DFT results

formula & system & theory & remark & quadrupole coupling eQVzz/h of ⁷⁵As [MHz] & net spin on the atom (in its Voronoi cell) [electrons] \\
\hline
zinc blende GaAs & Pt-on-Ga substitution (Pt_Ga), charge +1, spin 1, about Cs symmetry, nucleus: As with 4 Ga at 2.45 to 2.46 Å, 6.2 Å from the atom with the most spin, mean of 2 alike, the higher in isotropic coupling's size of 2 such & DD-PBE0 on HSE06 geometries & the ground state is unsure; sensitive to the k-mesh & 13.9 & 0.026 \\